At the revPBE+D3(BJ) level, a sheet of PbSnO2 (P4/nmm, No. 129) (1L) (remark: doubtful) shows an ionization potential of 4.22 eV.